First-principles data

According to r²SCAN, S-for-N substitution at the HfN(111)/GaN(0001) interface (incorporated dose: 2.85x10^14 at/cm2) (remark: the reference site may not be converged; a lone dopant may differ; an idealized interface; this method failed its lab check on Si and Ge) has a ΔE_seg (GaN bulk → interface) of -0.90 eV, a ΔE_seg (HfN bulk → interface) of -1.10 eV and an energy change on moving the impurity from the interior of GaN to the interior of HfN of 0.19 eV.
At the r2SCAN+rVV10 with HSE06 band edges level, P4/nmm LaOF(001) on an I-43m Ca4Al6O13(100) substrate shows a valence band offset (film relative to the substrate) of 1.31 eV and a conduction band offset (film relative to the substrate) of 2.11 eV.